Calculated properties

Calculations on Cl incorporated on the O sublattice (site 2 of 4) in CaO6Ru2Sr [Amm2, #38] (1-in-18 replacement) with DFT (PBEsol) yield a substitution energy of 2.72 eV. With DFT (r2SCAN), we obtain for MoNbW4 [Amm2, #38] a density of states within about 0.4 eV of the Fermi level of 0.403 states/eV per atom. Calculations on NbTi2Zn3 (1 1 0) [P4/mmm, #123] (film thickness 7.9 Å) with DFT-LDA (remark: doubtful: it includes the strain energy of another functional's geometry) yield a surface energy of 2.11 J/m². With DFT (r2SCAN), we obtain for a neutral Sb antisite on the Ga site (site 2 of 4) in AlAsGa4Sb4 [Cm, #8] (cell size N_atoms = 30) a mean outward shift of the defect site's first shell of neighbours of 0.277 Å and a largest shift of a host atom of 0.461 Å. Calculations on Ag incorporated on the Au sublattice (6-fold site) in Au7InSb2Sn2 [Fmmm, #69] (1-in-14 replacement) with DFT (r2SCAN) yield a substitution energy of 0.56 eV. Calculations on Re substituting for Ag in delafossite AgInO2 [R-3m] (1 in 7) with HISS (remark: doubtful: differences from other cells or methods may come from unequal k-meshes, smearings or other settings) yield a largest spin moment on one atom of 2.375 μB. Calculations on Ca incorporated on the K sublattice in H6K2NaRh [P-3m1, #164] (1-in-12 replacement) with DFT (PBEsol) yield a substitution energy of -0.09 eV. Calculations on Pd incorporated on the Pt sublattice in FePtRuV [Pmmm, #47] (1-in-8 replacement) with DFT (r2SCAN) (remark: doubtful) yield a lattice constant a of 3.591 Å, a lattice constant b of 3.820 Å, a lattice constant c of 3.984 Å, a mean distance from the doped site to its 12 nearest neighbours of 2.688 Å and a change in volume per atom of -0.040 %. Calculations on C6MoSi2Ta2W [Cm, #8] with DFT (r2SCAN) yield a transverse speed of sound in a polycrystal of 3.273 km/s and an elastic Debye temperature of 471.7 K. Calculations on Ti substituting for Hf (site 2 of 2) in Hf4ZnGeC2 [P-6m2] (1 in 16) with DFT (r2SCAN) yield a substitution energy of 0.08 eV. With DFT (PBEsol), we obtain for Be incorporated on the Al sublattice in MoSi2-type AlCr2 (1-in-9 replacement) a density of states within about 0.4 eV of the Fermi level of 0.778 states/eV per atom. Calculations on a neutral vacant P site (site 1 of 4) in Al3Ga4P7 [Imm2, #44] (cell size N_atoms = 28) with DFT (r2SCAN) yield a mean outward shift of the defect site's first shell of neighbours of -0.211 Å and a largest shift of a host atom of 0.487 Å. With HISS, we obtain for KLiO (1 1 0) [Cmce, #64] (film thickness 12.8 Å) a theoretical smallest direct gap of 3.096 eV. With DFT (r2SCAN), we obtain for a neutral Te vacancy (site 1 of 4) in W2MoSe2Te4 [P3m1] (36-atom cell) a theoretical widest gap near the Fermi level of 0.312 eV and a theoretical gap between filled and empty levels of 0.312 eV. Calculations on a neutral As vacancy (site 2 of 5) in Ga7PAs5Sb [Cm] (42-atom cell, from the pure elements) with hybrid DFT (HSE06) (remark: doubtful: it includes the strain energy of another functional's geometry) yield a defect formation energy of 3.99 eV. Calculations on AlCNbZr (11-20) [P-6m2, #187] (film thickness 7.9 Å) with hybrid DFT (HSE06) yield a theoretical band gap of 0.00 eV.